| Crystal | Case | Theory | Remark | Result |
|---|---|---|---|---|
| gaseous Ru(Me-amd)(CO)2 | name: dicarbonyl(N,N'-dimethylacetamidinato)ruthenium | binary-encounter-Bethe (BEB) theory on G0W0 levels//ωB97X-D3(BJ) | not checked against measurements | peak total electron-impact ionization cross section 28.5 Å²; electron energy at the peak of the ionization cross section 78 eV |
| gaseous SiH3(iPr) | name: isopropylsilane | binary-encounter-Bethe (BEB) theory on Hartree-Fock orbitals with an ωB97M-V threshold | this method missed its lab check | peak total electron-impact ionization cross section 12.4 Å² |
| gaseous GeMe2F | name: fluorodimethylgermanium | binary-encounter-Bethe (BEB) theory on Hartree-Fock orbitals with an ωB97M-V threshold | this method missed its lab check | peak total electron-impact ionization cross section 9.69 Å² |
| gaseous SiH(NSi2H6) | name: (disilylamido)hydridosilicon | binary-encounter-Bethe (BEB) theory on Hartree-Fock orbitals with an ωB97M-V threshold | this method missed its lab check | peak total electron-impact ionization cross section 13.6 Å² |
| gaseous ZrCp(NH2)2 | name: diamido(cyclopentadienyl)zirconium | binary-encounter-Bethe (BEB) theory on G0W0 levels//ωB97X-D3(BJ) | not checked against measurements | peak total electron-impact ionization cross section 24.1 Å²; electron energy at the peak of the ionization cross section 70 eV |
| gaseous SeOCl2 | name: dichlorooxoselenium | binary-encounter-Bethe (BEB) theory on Hartree-Fock orbitals with an ωB97M-V threshold | this method missed its lab check | peak total electron-impact ionization cross section 10.3 Å² |
| gaseous PtCp(OH) | name: (cyclopentadienyl)(hydroxo)platinum | binary-encounter-Bethe (BEB) theory on G0W0 levels//ωB97X-D3(BJ) | not checked against measurements | peak total electron-impact ionization cross section 21.4 Å²; electron energy at the peak of the ionization cross section 74 eV |
| gaseous GeH2Cl | name: chlorogermyl radical | binary-encounter-Bethe (BEB) theory on G0W0 levels//ωB97X-D3(BJ) | this method missed its lab check | peak total electron-impact ionization cross section 8.09 Å² |